We ran r2SCAN on S at the Σ19 (116)[1-10] symmetric tilt grain boundary in bcc Mo (substituting for Mo 0.9 Å from the boundary plane, one solute atom per 0.61 nm²) (remark: this method missed its lab check) and found that its segregation energy relative to a substitutional site in bulk Mo (negative = favorable segregation) is -2.55 eV.
We ran r2SCAN on Ti at the coincidence-site interface joining Mo(001) to TiN(001) (solute coverage 1 atom per 0.79 nm², 8:9 coincidence cell, 45° rotation, TiN strained -0.7% and -0.7%) (remark: not checked against measurements; an idealized interface, with no sites tried inside the TiN) and found that its segregation energy at the most stable site, relative to a substitutional site in bulk Mo (negative = favorable segregation) is -0.25 eV.